Computed values

We ran r2SCAN meta-GGA on a-In-Ga-O (In:Ga = 1:5) containing an O_i defect (at a site where it rests at charge 0 as a peroxide ion, with O bonded to Ga at 1.95 Å, Ga at 1.98 Å, and O bonded to Ga at 1.92 Å, In at 2.58 Å, Fermi level at the conduction band minimum, against ½O2) (remark: a learned potential made the glass; not checked against measurements, and a related check on crystals missed; one site in one model) and found that its defect formation energy, q = 0 is 1.07 eV and its defect formation energy, q = -2 is -1.67 eV.
When the aqueous cleavage of the Ti-N bond of Ti(NH2)3-NHTi(NH2)3 (a cluster model of a nitrogen-rich nitride of Ti) by F⁻ (plus 3 explicit H2O, etchant conc. 1 M, route beginning with attachment of the incoming group to the metal) is calculated with r²SCAN-D4/SMD//B3LYP-D4 (remark: this method missed its lab check; includes the metal's uptake of water; the metal may hold too few waters; forms with a further bridge, which can be much lower, were left out), the Gibbs free energy of the reactant complex relative to the separated reactants at 25 °C is -268.9 kJ/mol, the Gibbs free energy change at 25 °C from the separated reactants to transition state 1 (Ti-F bond-forming step) is -254.6 kJ/mol, the intermediate free energy referenced to the free reactants (bond not yet broken, entering group other than water bonded to the metal, 25 °C) is -305.0 kJ/mol and the Gibbs free energy change from the separated reactants to the product complex at 25 °C is -293.7 kJ/mol.
When the reaction O-Hf(C5H5)(NMe2)2* + H2O → O-Hf(C5H5)(NMe2)(OH)* + HNMe2 (co-reactant's ligand exchange; following O-H* + HfCp(NMe2)3 → O-Hf(C5H5)(NMe2)2* + HNMe2; the grafted Hf is bonded to two O of the surface) on hydroxylated monoclinic HfO$_{2}$($\bar{1}$11) with 2.3 terminal and 2.3 bridging OH/nm² (cell cross-section 1.31 nm² parallel to the surface) is calculated with r²SCAN+rVV10 (remark: not checked against measurements; includes a rearrangement after desorption), the desorption energy E$_{des}$ (gaseous product) is -0.98 eV.
We ran ωB97M-V//ωB97X-D3(BJ) on O atom loss from gaseous V(O)H$_{2}$ to form VH$_{2}$ (remark: not checked against measurements; unsure, as CCSD(T) disagrees) and found that its BDE(0 K) is 5.98 eV.
When one N2 molecule in normal-density SiO$_{2}$ continuous random network generated by bond switching is calculated with r²SCAN+rVV10 (remark: the glass is a bond-switching model), the E(host + gas) − E(host) − E(free gas) at the most stable site (median of 5 cells) is -0.29 eV and the dissolution energy at the most favorable site including zero-point energy (referenced to the free gas, negative for binding, median across 5 cells) is -0.26 eV.
We ran r2SCAN meta-GGA on a Ga atom (with a share of the trapped electrons; neighbours O at 1.88, 1.94 and 1.95 Å; nearest metal Ga at 2.41 Å; 3.75 Å from the defect) at interstitial H (charge -1; as a hydroxyl; nearest metals Ga at 2.2 Å, Ga at 2.7 Å, Ga at 3.0 Å, Ga at 3.2 Å and Ga at 3.3 Å) in amorphous Ga2O3 (remark: a learned potential made the glass; metals trap two of the electrons, and in HSE06 such forms are almost never as stable as charge +1; includes a lasting rearrangement of the glass) and found that its additional s electron count in the atom's sphere compared with its defect-free value is 0.16.
We ran optB88-vdW//rev-vdW-DF2 on the reaction Hhfac* → hfac* + H* on Rh(111) (Hhfac: hexafluoroacetylacetone (enol), hfac: hexafluoroacetylacetonate) (remark: the same calculation in rev-vdW-DF2 missed its lab check) and found that its forward activation barrier from the adsorbed reactant is 0.90 eV and its apparent activation energy relative to the gas-phase reactant is -1.06 eV.
When the gas-phase protolysis Cu(acac)2 + N2H4 → Cu(NH2NH)(acac) + Hacac (Hacac: acetylacetone (enol), acac: acetylacetonate) is calculated with ωB97X-D3(BJ), the Δ‡S at 298 K and 1 bar (doublet PES, referenced to separated reactants) is -158.5 J/(mol K) and the ΔZPE‡ (doublet, relative to separated reactants) is -8.1 kJ/mol.